Calculated properties

formula & case & theory & remark & result \\
\hline
OH-covered m-HfO$_{2}$($\bar{1}$11) (terminal hydroxyls: 2.3 nm⁻², bridging hydroxyls: 2.3 nm⁻²) & reaction O-H* + MoCl5 → O-MoCl4* + HCl (with that O pulled off the surface), A = 1.31 nm², P = 10 Pa & transition-state theory on optB88-vdW//r2SCAN+rVV10 & r2SCAN+rVV10 missed its lab check on sticking probabilities; a lower path may exist; other bonds change too; with estimated vibrations & base-10 logarithm of the reverse rate coefficient in s⁻¹ at 250 °C -0.5; log10 of the reaction probability at 250 °C 0.0 \\
clean TiN(100) surface & reaction [C4H9S]* + RuCpEt(CO)2 → [C4H9S]Ru(C5H5)Et(CO)* + CO (RuCpEt(CO)2 = dicarbonyl(cyclopentadienyl)(ethyl)ruthenium) at a full inhibitor layer of butanethiol (bound by BuSH → C4H9S* + ½ H2; 5.6 per nm²), less one molecule per cell,, 1.78 nm² supercell & optB88-vdW//r2SCAN+rVV10 & not checked against measurements; a higher saddle may lie on the way; from a constrained structure, not a true saddle; its electronic state is in doubt; the reference layer relaxed to a lower form & reaction barrier from the adsorbed state 3.29 eV \\
clean Cu(111) surface & reaction C4H7O2* + H2O → nPrCOOH + OH* at a full inhibitor layer of butanoic acid (bound by nPrCOOH → C4H7O2* + ½ H2; 6.1 per nm²), A = 1.48 nm², P = 10 Pa & transition-state theory on optB88-vdW//r2SCAN+rVV10 & r2SCAN+rVV10 missed its lab check on layers' densities and losses; a higher saddle may lie on the way; a lower path may exist; may be too slow, as its settled product isn't used & base-10 logarithm of the reverse rate coefficient in s⁻¹ at 250 °C 7.4; log10 of the reaction probability at 250 °C -8.1 \\
bare W(110) & reaction [C2H3O2]* + Hf(MeCp)2Me2 → Me* + [C2H3O2]Hf(MeCp)2Me* (Hf(MeCp)2Me2 = dimethylbis(methylcyclopentadienyl)hafnium) at a full inhibitor layer of acetic acid (bound by AcOH → C2H3O2* + ½ H2; 7.4 per nm²), 1.48 nm² cell, gas at 10 Pa & transition-state theory on optB88-vdW//r2SCAN+rVV10 & not checked against measurements; from a constrained structure, not a true saddle; its electronic state is in doubt; the final products' energy is unknown; with estimated vibrations & common logarithm of the net per-site reaction rate in s⁻¹ at 150 °C, competition from other reactions ignored -77.7; common logarithm of the net per-site reaction rate in s⁻¹ at 250 °C, competition from other reactions ignored -63.5; common logarithm of the net per-site reaction rate in s⁻¹ at 350 °C, competition from other reactions ignored -53.8 \\